Computed values

MgCd3SeTe3 in R3m, +3.6% shear strain between [11-20] and [0001] by PET-OMat-S (machine-learned potential) => lowest optical phonon at the zone centre (negative if imaginary) 23.36 cm⁻¹
trigonal Ga$_5$Al$_3$N$_7$As in P3m1 by MACE-MPA-0 (machine-learned potential) => shear modulus (Hill average) 68.63 GPa, Young's modulus (Hill average) 175.6 GPa, elastic constant C11 234.5 GPa, elastic constant C12 78.83 GPa, elastic constant C13 78.71 GPa, elastic constant C33 252.2 GPa
PtCu3Ag2 in P-3m1 by DFT-PBEsol => volume 14 Å³ per atom
monoclinic AuAsTe$_4$ in C2/m, pressurized to 1.5 GPa by DFT-r2SCAN => density of states within about 0.2 eV of the Fermi level 0.467 states/eV per atom
tetragonal LaPtGe$_2$Si in I4mm, in the LaNiGe$_2$Si lattice by MS0 => density of states within about 0.2 eV of the Fermi level 0.252 states/eV per atom
rhombohedral In$_7$P$_3$As$_4$ in R3m by PET-OMAD-S (machine-learned potential) => bulk modulus 58 GPa
epsilon-TiO, -2.4% (10$\bar{1}$0) biaxial strain by AM05+U => density of states within about 0.2 eV of the Fermi level 0.112 states/eV per atom, energy relative to the unstrained cell 17.96 meV/atom, mean in-plane stress, positive in tension -11.16 GPa
orthorhombic CsIn$_3$Br$_4$ in Cmmm by MACE-MPA-0 (machine-learned potential) => energy of formation -1.1 eV per atom
cubic Sc$_3$SnC in Pm$\bar{3}$m by DFT (LDA) => density of states within about 0.4 eV of the Fermi level 0.444 states/eV per atom
Hg3ZnS2Te2 in Amm2 by DFT-PBEsol => elastic Debye temperature 157.1 K
trigonal Li$_2$GeSTe$_2$ in P3m1 by DFT-PBEsol (remark: without LO-TO splitting) => top optical phonon 301 cm⁻¹
Ga2S2Te in I41md by DFT-PBEsol => energy of formation -0.6 eV per atom
cubic antiperovskite Ca$_3$GeO, +1.5% axial strain along [001] at fixed cross-section by DFT-r2SCAN => lowest optical phonon at the zone centre (negative if imaginary) 88.21 cm⁻¹
MnP-type PdSi, -2.4% (100) biaxial strain by PET-OMat-S (machine-learned potential) => lowest optical phonon at the zone centre (negative if imaginary) 81.75 cm⁻¹
rhombohedral BaAlBSnO$_6$ in R3 by DFT-PBEsol (remark: doubtful: the cell and its end members may not have kept one structure) => energy of mixing from BaB2SnO6 and BaAl2SnO6 in the R-3 structure 148.6 meV/atom
tetragonal CoPdCu$_2$N in P4/mmm, -3% (001) biaxial strain by SCAN+rVV10 => spin polarisation near the Fermi level -79.15 %, largest spin moment on one atom 1.621 μB, mean in-plane stress, positive in tension -12.66 GPa
tetragonal Ba$_2$MoCuN in P4/mmm by MACE-MPA-0 (machine-learned potential) => elastic constant C44 18.27 GPa, Poisson's ratio (Hill average) 0.266, longitudinal speed of sound in a polycrystal 3.739 km/s, transverse speed of sound in a polycrystal 2.113 km/s, elastic Debye temperature 234.1 K
SiO2 in P6322, +2.4% uniaxial strain along [0001] by DFT-PBEsol => lowest optical phonon at the zone centre (negative if imaginary) 38.76 cm⁻¹
monoclinic Zn$_2$HgPI$_3$ in Pm, in the Zn$_2$HgAsI$_3$ lattice by DFT-PBEsol (remark: without LO-TO splitting) => top optical phonon 368 cm⁻¹
V2Ru in P-3m1 by DFT (LDA) (remark: doubtful: it includes the strain energy of another functional's geometry) => energy of formation -0.3 eV per atom
LiSrCuCl3F3 in P1 by SevenNet-0 (machine-learned potential) (remark: not the ground state) => volume 18 Å³ per atom
hexagonal AuCoS$_2$ in P6$_3$/mmc by TPSSh => calculated smallest direct gap 1.779 eV
rhombohedral NaGeH$_3$ in R3m by DFT-HSE06 => energy of formation 0.0 eV per atom
tetragonal WNi$_2$Ag in P4/mmm by DFT-r2SCAN => resistivity from phonons at 300 K (in the basal plane) 11.03 μΩ cm, resistivity from phonons at 300 K (along c) 11.78 μΩ cm, electron-phonon coupling constant λ 0.285, electrons' mean free path at 300 K 8.943 nm
tetragonal Na$_5$PS in P4/mmm by BEEF-vdW => energy of formation -0.7 eV per atom
CdI2-type ZrTe$_2$, uniaxial strain ε = +3% along [11$\bar{2}$0] by rVV10 (remark: without LO-TO splitting) => top optical phonon 199 cm⁻¹
tetragonal LiAgSO$_4$ in I$\bar{4}$ by MACE-MPA-0 (machine-learned potential) => volume 15 Å³ per atom
trigonal Sn$_2$PtS$_4$Se$_2$ in P3m1 by r2SCAN+D3(BJ) => density 5.885 g/cm³, mean distance to the nearest neighbour 2.543 Å, lattice constant a 3.675 Å, lattice constant c 17.33 Å, mean distance from the Sn site to its 6 nearest neighbours 2.598 Å
GaAl3N3P in Amm2 by PET-OMat-S+D3(BJ) (machine-learned potential) (remark: without LO-TO splitting) => top optical phonon 614 cm⁻¹
monoclinic NbO$_2$F in Cc by PET-OMat-S+D3(BJ) (machine-learned potential) => volume 15 Å³ per atom
rhombohedral CdZn$_4$S$_3$Te$_2$ in R3m, -1.5% (11$\bar{2}$0) biaxial strain by PET-OMAD-S (machine-learned potential) (remark: without LO-TO splitting) => top optical phonon 333 cm⁻¹
orthorhombic ZrTaSi$_2$ in Pmc2$_1$ by DFT-PBEsol => resistivity at 300 K 30 μΩ cm